Ru2SrSiP (I4mm, no. 107), Ru-site Mn (Mn(Ru)), site fraction 1/10 by HSE06 hybrid DFT => density of states within about 0.4 eV of the Fermi level 0.275 states/eV per atom, spin polarisation near the Fermi level -9.20 %, net spin moment of the cell 3.739 μB, largest spin moment on one atom 3.893 μB
GaCo2Zr5 (I4/mcm, no. 140), Ga-site Pb (Pb(Ga)), site fraction 1/4 by r2SCAN meta-GGA => substitution energy 0.58 eV
CoRh2Ir8 (001) surface (C2/m, no. 12), 11.6 Å thick film by HSE06 hybrid DFT => density of states within about 0.2 eV of the Fermi level 0.632 states/eV per atom, spin polarisation near the Fermi level -3.32 %, largest spin moment on one atom 2.345 μB
In2Au3Pd (100) surface (C2/m, no. 12), 5.9 Å thick film by r2SCAN meta-GGA (remark: doubtful: the k-mesh, or the interpolation on it, may be too coarse) => work function 4.45 eV
Co5Nb4Sb5 (I-4, no. 82) by HSE06 hybrid DFT => computed widest gap near the Fermi level 1.498 eV, computed gap between filled and empty levels 1.498 eV
Sn2CuAu2Ni (010) surface (Immm, no. 71), 8.3 Å thick film by r2SCAN meta-GGA => surface energy 0.85 J/m²
BaNa2SiSe4 (I-42m, no. 121), neutral Se-on-Si antisite (Se(Si)), 32-atom host supercell, chemical potentials taken from the elemental phases by PET-OMat-S (machine-learned potential) => formation energy 2.77 eV
Zn3Hg2Te5 (010) surface (Cm, no. 8), 6.6 Å thick film by r2SCAN meta-GGA => ionization energy 5.32 eV